{"compound": "C20H16Br2CuN8O8", "space_group": "P-1, triclinic", "method": "r2SCAN+rVV10", "effective density of valence states at 300 K [per cm³]": 3.5e+20, "distance to the next valence band of its spin [eV]": 0.15, "distance to the valence top of the other spin [eV]": 0.03}